Simulation summary

| Crystal | Theory | Remark | Result |
|---|---|---|---|
| chalcopyrite MgGeP$_2$(001)/chalcopyrite MgGeAs$_2$(001) junction, coincidence cell 4 | r2SCAN+rVV10 | not checked against measurements | valence band step from MgGeAs$_2$ to MgGeP$_2$ -0.48 eV; conduction band step from MgGeAs$_2$ to MgGeP$_2$ -0.01 eV |
| Fd-3m Ge(110) on P-4m2 AlInP2(112) [zincblende (110)], fit 2 | r2SCAN+rVV10 | - | separation work 2.15 J/m^2; distance between the closest film and substrate atoms 2.36 Å; interface dipole energy 0.21 eV |
| hexagonal C(0001) on top of cubic GaP(110) | r2SCAN+rVV10 | this method failed a lab check: work of separation | separation work 0.26 J/m^2 |
| CdS0.9375Se0.0625/In0.25Al0.75As on MgS0.8125Te0.1875(110) | HSE06 + SOC | this method failed a lab check: barrier for electrons | conduction band step from CdS$_{0.9375}$Se$_{0.0625}$ to In$_{0.25}$Al$_{0.75}$As 1.019 eV |